Computed values

formula  case  theory  remark  binding energy (positive if bound) relative to a free O atom (charge -1 before and after) [eV]  binding energy (positive if bound) relative to a free O atom (Fermi level at the VBM of Si) [eV]  binding energy (positive if bound) relative to a free O atom (Fermi level at mid-gap of Si) [eV]  binding energy (positive if bound) relative to a free O atom (Fermi level at the CBM of Si) [eV]
a Si dangling bond (backed by three O) with added O near the interface of SiO2 on Si(001)  3.1 Å into the amorphous SiO2 from interface 1  HISS  one site in one model; the site was built around H, so may be tight; a lower structure may be missing; the defect moves or rebonds away from this site; not checked against measurements  7.65  5.33  6.46  7.17